Calculations on the (001) surface plane of Co<sub>2</sub>GeSi (space group P2<sub>1</sub>, no. 4) (film thickness 13.5 Å) with MACE-MPA-0 (machine-learned potential) yield a surface energy of 1.73 J/m².
Calculations on a Si-for-As substitution in Mg<sub>6</sub>As<sub>2</sub>BiSb (space group Fmm2, no. 42) (1 of 10 replaced) with PET-OMat-S+D3(BJ) (machine-learned potential) yield a substitution energy of 1.51 eV.
With r2SCAN+rVV10, we obtain for ZrSnS4 (space group P2/m) a calculated smallest direct gap of 0.960 eV.
With GGA-PBE, we obtain for Ni<sub>4</sub>SiGe<sub>3</sub> (space group Pm, no. 6) a lattice constant a of 5.350 Å, a lattice constant b of 3.444 Å, a lattice constant c of 5.798 Å and a β of the conventional cell of 90.00 °.
With r2SCAN meta-GGA, we obtain for a B-for-C substitution (site 1 of 2) in Ta<sub>6</sub>C<sub>2</sub>N (space group P312, no. 149) (1 of 6 replaced) a substitution energy of 0.76 eV.
With DFT-LDA, we obtain for In2GaTe3 (space group Immm) a formation energy of -0.29 eV per atom.
Calculations on a Ba-for-Sr substitution in MgCu2-type Al<sub>2</sub>Sr (space group Fd-3m, no. 227) (25% Ba doping) with PBE+D3 yield a density of states within about 0.4 eV of the Fermi level of 0.506 states/eV per atom.
With HSE06@PBE, we obtain for the (110) surface of rock-salt LiCl (space group Fm-3m) (5.4 Å film) an electron affinity of 1.47 eV.